Calculations on the (10-10) surface of Y3PtPd2In3 (P-62m) (19.7 Å film) with DFT-r2SCAN (remark: doubtful) yield a DOS within ~0.2 eV of E_F of 0.680 states/eV per atom.
With DFT-PBEsol, we obtain for a substitutional Sc impurity at the Pd site (Sc_Pd) in L12 FePd3 (1 in 24) a DOS within ~0.4 eV of E_F of 0.985 states/eV per atom, a spin polarization around the Fermi energy of -55.72 %, a total spin magnetic moment of the cell of 31.85 μB and a largest on-site spin moment of 3.292 μB.
With DFT-HSE06, we obtain for Hg substituting for Au (site 1 of 4) in Mg2Au9Zn (P4/mmm) (1 in 18) a substitution energy E_sub of 0.4 eV.
Calculations on a neutral Sr vacancy (V_Sr) in Sr2CaPd3Sb4 (P-4m2) (30-atom cell) with r2SCAN+SOC yield a DOS within ~0.4 eV of E_F of 0.411 states/eV per atom.
With PET-MAD-S 1.6 (machine-learned potential), we obtain for Y3GaAl3N7 (Cm) a bulk modulus B_0 of 148 GPa.
With MACE-MPA-0 (machine-learned potential), we obtain for WTiO4 (P21) a volume per atom of 11 Å³ per atom.
With DFT-r2SCAN, we obtain for the (010) surface of Sc2V2O7 (C2/m) (8.9 Å film) an electron affinity (EA) of 3.3 eV.
Calculations on a neutral Sc-on-Rh antisite in ScRhNi4 (F-43m) (24-atom cell) with DFT-r2SCAN yield a DOS within ~0.4 eV of E_F of 1.020 states/eV per atom, a spin polarization around the Fermi energy of -42.77 %, a total spin magnetic moment of the cell of 7.457 μB and a largest on-site spin moment of 0.532 μB.
With DFT-HSE06, we obtain for the (10-10) surface of TaMnGe (P-62m) (11.1 Å film) (remark: doubtful: the result may owe much to the strain of another method's geometry) a magnetization M of 0.9 μB/atom.
With AM05, we obtain for a substitutional Si impurity at the N site (Si_N) (site 4 of 5) in ScAl4N5 (Cm) (1 in 15) a total spin magnetic moment of the cell of 0.998 μB and a largest on-site spin moment of 0.205 μB.
Calculations on a neutral H interstitial (H_i) in ScPbIO6 (P312) (27-atom cell) with LAK yield a total spin magnetic moment of the cell of 1 μB and a largest on-site spin moment of 0.167 μB.
Calculations on a sheet of WSTe (Imm2) (1 layer) with HSE06+D3(BJ) yield a theoretical energy gap of 1.7 eV.
Calculations on the (111) surface of iron (Fe) (Fm-3m) (7.9 Å film) with DFT-HSE06 (remark: doubtful: it includes the strain energy of another functional's geometry) yield an E_surf of 1.9 J/m². As measured, Fe (Im-3m) has a mean surface energy of 2.17 J/m².
With DFT-HSE06, we obtain for the (010) surface of BaScCuSe3 (P21/m) (6.0 Å film) an E_surf of 0.7 J/m².
Calculations on a neutral Al vacancy (V_Al) in RuCo2NiAl4 (P4/mmm) (32-atom cell) with OFR2 (remark: doubtful: the average over energy may be far from the value at the Fermi level itself, and can even change the other way) yield a DOS within ~0.4 eV of E_F of 0.542 states/eV per atom.
Calculations on Pb substituting for Ga in K2LiGaAs2 (Cmce) (1 in 4) with DFT-PBEsol (remark: doubtful: the moment doesn't fit the electron count, so bands are partly filled on this k-mesh) yield a total spin magnetic moment of the cell of 0.567 μB and a largest on-site spin moment of 0.056 μB.
Calculations on La8As5P (I-4) with MS0 yield a DOS within ~0.4 eV of E_F of 0.824 states/eV per atom.
Calculations on a substitutional Zr impurity at the Sr site (Zr_Sr) in Sr2Pd6Ge3 (P31m) (1 in 6) with OFR2 yield a DOS within ~0.4 eV of E_F of 0.519 states/eV per atom.
With DFT-HSE06, we obtain for a substitutional Si impurity at the As site (Si_As) in Ga6N2P3As (P3m1) (1 in 4) (remark: doubtful) a total spin magnetic moment of the cell of 0.499 μB and a largest on-site spin moment of 0.093 μB.
With DFT-r2SCAN, we obtain for a neutral F vacancy (V_F) (site 3 of 3) in KFeAgF6 (C2) (27-atom cell) (remark: doubtful: the cells may be in different spin or electronic states, so their differences needn't come from the stated change) a total spin magnetic moment of the cell of 15 μB.
With DFT-PBEsol, we obtain for Mg2YCu2Ge2 (R-3m) a DOS within ~0.4 eV of E_F of 0.224 states/eV per atom.
With PET-OMAD-S (machine-learned potential), we obtain for Sc2AuAl3 (P63/mmc) a volume per atom of 18 Å³ per atom.
Calculations on a neutral Cu antisite on the Hf site (Cu_Hf) in Cu2HfSe3 (P21/m) (24-atom cell) with v2-sregTM (remark: doubtful: the moment doesn't fit the electron count, so bands are partly filled on this k-mesh) yield a total spin magnetic moment of the cell of 0.549 μB and a largest on-site spin moment of 0.044 μB.
With DFT-r2SCAN, we obtain for a substitutional Ag impurity at the Ti site (Ag_Ti) (site 2 of 3) in HfTi6SiC4 (P-6m2) (1 in 24) a substitution energy E_sub of 3.2 eV.
Calculations on a sheet of In2S2Se with DFT-HSE06 yield a theoretical maximum gap around the Fermi energy of 1.378 eV and a theoretical highest occupied to lowest unoccupied eigenvalue gap of 1.378 eV.
With PBEsol+DMFT, we obtain for the (11-20) surface of PbMn2Cl6 (P-31m) (9.7 Å film) a theoretical energy gap of 4.0 eV.
With DFT-PBEsol, we obtain for PtPdSi2 (Pmc21) a DOS within ~0.2 eV of E_F of 0.241 states/eV per atom.
With DFT-r2SCAN, we obtain for Pt9Ag2Au4 (P-1) (remark: doubtful: it includes the strain energy of another functional's geometry) an enthalpy of formation of 0.0 eV atom⁻¹.
With GAM, we obtain for the (001) surface of Ba2Se3 (P-1) (6.5 Å film) an E_surf of 0.3 J/m².
With DFT-PBEsol, we obtain for the (100) surface of ZrCuSi2 (P4/nmm) (3.7 Å film) a vacuum work function of 4.7 eV.
With r2SCAN+D3(BJ), we obtain for In4Se3S (P1) a volume per atom of 26 Å³ per atom.
Calculations on the (100) surface of FePt3 (I4/mmm) (3.9 Å film) with DFT-PBEsol yield a vacuum work function of 5.4 eV.